formula, space group, system, functional, remark, result
a bilayer of SnSSe (Se-Sn-S from the bottom) on ZrSe2 midway between AbC AcB and AbC BaC stacking, -, "sites lettered from the bottom, anions in capitals, strained to a common lattice", HSE06-D3(BJ) on r2SCAN+rVV10 geometries, "not checked against measurements; sensitive to the layer spacing, which this method didn't relax", energy relative to AbC AcB stacking 35.79 meV per unit cell
OH-functionalized amorphous SiO₂ (4.1 groups/nm²), -, "reaction O-H* + O-GeMe3* → (O)2GeMe2* + CH4 (later ligand exchange; following O-H* + GeMe4 → O-GeMe3* + CH4; the grafted Ge is bonded to one O of the surface), 1.45 nm² supercell", transition-state theory on rev-vdW-DF2//r2SCAN+rVV10, r2SCAN+rVV10 missed its lab check on barriers; one patch of a glass that a learned potential made, log10 of the rate constant of crossing the barrier in s⁻¹ (100 °C) -14.6; log10 of the rate constant of crossing the barrier in s⁻¹ (200 °C) -9.0; log10 of the rate constant of crossing the barrier in s⁻¹ (300 °C) -5.3; log10 of the rate constant of crossing the barrier in s⁻¹ (400 °C) -2.8
reaction Ni(iPr-dad)2* → Ni(CH3CH(CH3)NCHCHNC(CH3)CH3)(iPr-dad)* + H* on Ni/Si-terminated NiSi(111) precovered with 3.9 CH3 per nm², -, "1.54 nm² cell, iPr-dad: 1,4-diisopropyl-1,4-diazabutadiene", harmonic transition-state theory on rev-vdW-DF2, "this method missed its lab check on clean surfaces' barriers; any barrier to entering the layer is left out; may be too fast, as any rise to the separated fragments isn't counted", "log10 of the reaction probability per collision from the gas (300 °C, if the layer doesn't block it) -4.7"
tetragonal SnO, -, "F_O-K_Sn pair, charge 0, atom: F with 3 Sn at 2.31 to 2.37 Å, 1 K at 2.53 Å and 4 O at 2.61 to 2.83 Å, part of the defect", DFT-r2SCAN, -, Bader charge of F (ground state) -0.83 e
bare Mo(110), -, "band of the antisymmetric C-H stretch of CH3 bonded to Al (2 modes per cell) at the reacting site after the step AlHMe2 → AlMe2* + H*, 1.1 nm² cell", r2SCAN+rVV10, such values missed their lab check in r2SCAN+rVV10; the product may have lower forms, harmonic wavenumber (intensity-weighted mean) 3093 cm-1; anharmonic wavenumber (Morse estimate) 2964 cm-1; harmonic wavenumber with D in place of H 2287 cm-1
substitutional Re on the Ti site in amorphous Ti₄₇N₃₃O₂₀, -, "mean across local environments, one per site", PBEsol on r2SCAN geometries, not checked against measurements; a learned potential made the glass; the electronic state varies in some hops; sites were chosen for an easy hop of the host's atom, barrier to hop into a neighbouring Ti vacancy 1.81 eV; activation energy of the vacancy hop relative to Ti's own (barrier difference less binding) 0.80 eV
amorphous In-Ga-Zn oxide (In:Ga:Zn = 3:2:1), -, "O atom (bonded to 1 Ga and 2 Zn; 3.32 Å from the defect) at an O vacancy holding two H (charge 0; as two H on metals; the missing O was bonded to 2 In and 1 Ga; nearest metals Ga at 2.0 Å, In at 2.0 Å, In at 2.2 Å, Ga at 3.2 Å and Ga at 3.4 Å)", DFT-r2SCAN, not checked against measurements; a learned potential made the glass; with the core hole its sign may differ, initial-state O 1s binding-energy shift (relative to its element's mean in the defect-free film) -0.28 eV; initial-state O 1s binding-energy shift (relative to the same atom without the defect) -0.08 eV
a-InGaO (In:Ga = 3:1), -, "O atom (bonded to 2 In and 1 Ga at 2.04 to 2.22 Å), pristine, quenched model 8", HSE06 on r2SCAN geometries, such values missed their lab check; a learned potential made the glass, quadrupole coupling C_Q of ¹⁷O 5.26 MHz
RuO₄ on chlorinated rutile TiO₂(110) (2.6 terminal Cl and 2.6 bridging Cl per nm²), -, "adsorbed without dissociation, 0.87/nm²", ωB97M-V//r2SCAN+rVV10, not checked against measurements; depends on the slab's thickness, adsorption energy (negative if bound) -1.07 eV
Al3 Nb1, I4/mmm, "one B atom captured by the Nb monovacancy, 4 Al and 1 Nb around the boron atom", DFT-r2SCAN, "rough, from a coarse k-mesh", relaxation volume 2.7 Å³
amorphous In-Ga oxide (In:Ga = 1:1), -, "O atom (bonded to 2 In and 1 Ga; 2.60 Å from the defect) at an O vacancy holding two H (charge 0; as two H on metals; the missing O was bonded to 3 In and 1 Ga; nearest metals In at 1.9 Å, In at 2.1 Å, Ga at 2.4 Å, In at 2.5 Å and In at 3.9 Å)", HSE06 on r2SCAN geometries, such values missed their lab check; a learned potential made the glass, quadrupole coupling C_Q of ¹⁷O 4.97 MHz
SiH₃Cl* → SiH₂Cl* + H* on the Si-terminated CoSi₂(111) surface with 3.6 CO/nm² preadsorbed, -, surface cell area 1.12 nm², harmonic transition-state theory on RPBE//rev-vdW-DF2, "DFT didn't follow the whole path; the reactant is unbound in this method, so this means little", log10 of the forward rate constant in s⁻¹ (200 °C) 3.4; log10 of the forward rate constant in s⁻¹ (300 °C) 4.8; log10 of the forward rate constant in s⁻¹ (400 °C) 5.9